Computed values

monoclinic zirconium dioxide, pair made of a Cl atom occupying an O lattice site and a Hf atom occupying a Zr lattice site (ClO–HfZr), q = 0, S = 1/2, 3-fold coordinated O site with a mean Zr–O distance of 2.09 Å, approximate C1 symmetry by r2SCAN on HSE06 geometries => net unpaired spin on all chlorine atoms combined 0.01 electrons, net unpaired spin on all hafnium atoms combined 0.00 electrons, net unpaired spin on all oxygen atoms combined 0.28 electrons, net unpaired spin on all zirconium atoms combined 0.71 electrons